Calculations on a neutral vacancy on the Si sublattice (V_Si) (next to 3 Ni and 6 Ta) in hexagonal TaNiSi (No. 189) (27-atom cell) with HSE06 yield a density of states N(E) averaged over approximately EF ± 0.4 eV of 0.433 states/eV per atom.